Crystal & Symmetry & System & Method & Result \\
\hline
MoO3 & Cmcm & -0.5% uniaxial strain along [010] & rev-vdW-DF2 & strain-induced change in total energy 0.112 meV/atom; uniaxial stress (tension positive) -0.134 GPa \\
MnRh2Se4 & C2/m & on the lattice of CoRh2Se4 & DFT-r2SCAN & average nearest-neighbor distance ⟨d_NN⟩ 2.493 Å; average Mn-site bond length (8 nearest neighbors) 2.640 Å \\